Calculations on MnFeN2 (space group P4/mmm) with r2SCAN yield a formation energy of -0.2 eV/atom.
With r2SCAN, we obtain for tetragonal AlIn2LaZn (space group I4mm, No. 107) a formation energy of -0.5 eV/atom.
With r2SCAN, we obtain for orthorhombic GeO8TiZr2 (space group Cmm2, No. 35) a formation energy of -3.1 eV/atom.
Calculations on orthorhombic Be2S3Zn (space group Imm2, No. 44) with r2SCAN yield a formation energy of -1.1 eV/atom.
With r2SCAN, we obtain for rhombohedral CsPbPd3Te2 (space group R-3m, No. 166) a formation energy of -0.5 eV/atom.
Calculations on orthorhombic rubidium thiocyanate (space group Ima2, No. 46) with r2SCAN+rVV10 yield a formation energy of -0.5 eV/atom. Measurements on RbSCN (Pbcm) find a formation enthalpy of -54 kcal/mol, or -0.585 eV/atom (thiocyanate).
Calculations on monoclinic B2O6S (space group C2, No. 5) with r2SCAN+rVV10 yield a formation energy of -2.0 eV/atom.
Calculations on orthorhombic LaRu (space group Pnma, No. 62) with r2SCAN yield a formation energy of -0.2 eV/atom.